Calculated properties

Cl2Sr2Te (P-3m1), S replacing Cl (SCl); r²SCAN+rVV10, against HSE06's band edges; dopant acceptor level above the valence-band top: 1.02 eV; defect's deepest level, from the nearer band edge: 1.02 eV
surface of H2P–Si–Si(O)(O)–OH dimers; GGA-PBE; strain and crowding energy: 0.46 eV per dimer; ionisation energy: 4.75 eV
AuNbPt (I4mm); r²SCAN; density: 16.12 g/cm³; energy above competing phases: 38 meV/atom; cohesive energy: 5.61 eV/atom; states at Fermi level: 0.53 per eV per atom
(010) CrB-type PtTh surface; r²SCAN+rVV10; surface energy: 1.4 J/m²
Ir8LaLu7 (P4/mmm); r²SCAN; energy of formation: -1.0 eV per atom
CaS26Zn25 (R3); r²SCAN; energy of formation: -1.0 eV per atom
AcInTe2 (Fm-3m), (111) surface, another cut; r²SCAN+rVV10; surface energy: 0.5 J/m²
NaNbO7Se2 (Cmc21); r²SCAN+U, scaled to measurement; energy of Mn⁴⁺'s ²E line from r2SCAN+U: 1.78 eV